Simulation summary

When CdHgZn2Se2Te2 (Pmm2) is calculated with DFT (PBEsol), the lattice constant a is 4.267 angstrom, the cell parameter along the b axis is 8.624 angstrom, the c is 6.113 angstrom, the ρ_calc is 6.324 g cm⁻³, the average nearest-neighbor distance is 2.566 angstrom and the mean Cd–neighbor distance (4 nearest neighbors) is 2.713 angstrom.
When the (0001) surface of delta-Al3Ni2 (P-3m1) (14.7 Å film) is calculated with DFT (PBE), the density of states within about 0.2 eV of the Fermi energy is 0.267 states/eV per atom.
We ran DFT (PBE) on the (110) surface of B2 RuTi (Pm-3m) (6.5 Å film) and found that its average nearest-neighbor distance is 2.618 angstrom, its vertical distance between the film's topmost and bottommost nuclei is 4.333 angstrom and its shortest interatomic distance d_min is 2.577 angstrom.
We ran vdW-DF-cx on an atomically thin sheet of CrSeTe (P3m1) (1L) (remark: doubtful: it includes the strain energy of another functional's geometry) and found that its formation energy is -0.18 eV atom⁻¹.
When L12 PdAu3 (Pm-3m) is calculated with PET-MAD-S 1.6 (machine-learned potential), the isotropic shear modulus μ (Hill approximation) is 28.82 GPa, the Hill-averaged Young's modulus is 79.99 GPa, the enthalpy of mixing ΔH_mix with respect to pure Fm-3m palladium and Fm-3m gold is -80.85 meV per atom, the Poisson's ratio from the Hill-averaged bulk and shear moduli is 0.388, the polycrystalline longitudinal elastic wave velocity vl is 3.047 km s⁻¹ and the transverse sound velocity vt of the polycrystalline aggregate is 1.304 km s⁻¹.
When VTaO4 (Cmmm) is calculated with DFT (PBEsol), the density of states within about 0.2 eV of the Fermi energy is 0.546 states/eV per atom, the spin polarization P close to the Fermi level is 88.84 % and the highest spin magnetic moment among all atomic sites is 1.361 Bohr magnetons.
We ran DFT (PBE) on Sb substituting for Mo in CrMoCN (P3m1) (1 in 9) (remark: doubtful) and found that its density of states within about 0.4 eV of the Fermi energy is 0.505 states/eV per atom, its spin polarization P close to the Fermi level is 8.78 %, its net spin magnetisation per cell is 2.741 Bohr magnetons and its highest spin magnetic moment among all atomic sites is 1.319 Bohr magnetons.
When a neutral vacant Cd site (site 2 of 2) in Cd6ZnS7 (R3) (28-atom simulation cell, with respect to the elemental phases) is calculated with PBE+D3(BJ) (remark: doubtful: it includes the strain energy of another functional's geometry), the formation energy is 4.04 eV.
We ran DFT (PBEsol) on Pt substituting for Rh in O3-NaRhO2 (doped at 1 in 7, biaxially strained by +0.75% in the (0001) plane) (remark: doubtful) and found that its ΔE_sub is 1.93 eV.
We ran PBE+D3(BJ) on the (001) surface of Na3PS4 (I-43m) (d_slab = 6.9 Å) and found that its electron affinity χ is 3.29 eV.
We ran DFT (r2SCAN) on C substituting for N (site 5 of 8) in GeSi5N8 (Pm) (C doping level: 12.5%) and found that its lattice constant a is 7.736 angstrom, its cell parameter along the b axis is 2.971 angstrom, its c is 7.767 angstrom, its avg. dopant–NN distance (3 neighbors) is 1.804 angstrom and its relative change in volume per atom is 2.710 %.
We ran PBEsol0 on Na3LiGe8N12 (Cm) (remark: doubtful: it includes the strain energy of another functional's geometry) and found that its mixing enthalpy with respect to Cmc21 LiGe2N3 and Cmc21 NaGe2N3 is 10.56 meV per atom.
When K2NaAlAs2 (Ibam) is calculated with DFT (PBE), the bulk modulus K is 22 GPa.
We ran PBE+D3 on neutral antisite P on the As sublattice (site 1 of 2) in Al5P2As3 (Imm2) (30-atom simulation cell, with respect to the elemental phases) (remark: doubtful: it includes the strain energy of another functional's geometry) and found that its formation energy is -0.33 eV.
We ran MACE-MPA-0 (machine-learned potential) on Ga substituting for Ti (site 3 of 3) in Ba2SrTi3O9 (P4mm) (1 in 6) and found that its ΔE_sub is 5.26 eV.
We ran TPSS on Cd2SSe (P3m1) and found that its computed largest gap near EF is 0.790 eV and its computed occupied-unoccupied gap is 0.790 eV.